Computed values

ordered Cd<sub>0.6</sub>Zn<sub>0.4</sub>S<sub>0.4</sub>Se<sub>0.6</sub> (R3m, no. 160) | PET-MAD-S 1.6 (machine-learned potential) | elastic modulus C<sub>44</sub> 17.63 GPa | Poisson's ratio (Voigt–Reuss–Hill average) 0.340 | longitudinal sound speed in the polycrystalline material 4.023 km/s | isotropic aggregate V<sub>S</sub> 1.980 km/s | θ<sub>D</sub> from the mean sound velocity 226.6 K
V<sub>4</sub>AuSiC<sub>2</sub> (P-6m2, no. 187) | SevenNet-l3i5 (machine-learned potential) | elastic modulus C<sub>44</sub> 60.71 GPa | Poisson's ratio (Voigt–Reuss–Hill average) 0.353 | longitudinal sound speed in the polycrystalline material 5.966 km/s | isotropic aggregate V<sub>S</sub> 2.843 km/s | θ<sub>D</sub> from the mean sound velocity 416.2 K